DFT results

[optB86b-vdW] antiparallel bilayer of H-WTe2 on ZrS2 in AbC BaB stacking, stacking written from the bottom layer up, anion sites capitalized, lattice mismatch fully accommodated by strain (remark: not checked against measurements; rough, as the gap is nearly or fully closed; sensitive to the choice of valence shells): energy relative to AbC AcA stacking = 34.39 meV per unit cell, interlayer spacing between the facing atomic planes = 3.289 Å